Simulation summary

| Crystal | Symmetry | Case | Functional | Mean density of states in a window of roughly ±0.2 eV centred on E_F [states/eV per atom] | Strain energy per atom [meV atom⁻¹] | Mean in-plane stress (negative in compression) [GPa] |
|---|---|---|---|---|---|---|
| W3Mn3Pt2 | P-6m2 | -3% biaxial strain in the (11-20) plane | PBEsol | 0.862 | 36.69 | -14.07 |